Within r2SCAN on HSE06 geometries, the Re(Si) defect in Si-I (charge 0, spin 1/2, about D2d symmetry, nucleus: Si with 3 Si at 2.36 to 2.37 Å and 1 Re at 2.37 Å, 2.37 Å from the atom with the most spin, mean of 4 alike) (remark: a mean over unlike nuclei or directions) is found to have a spin density integrated over the atom's Voronoi cell of 0.002 electrons.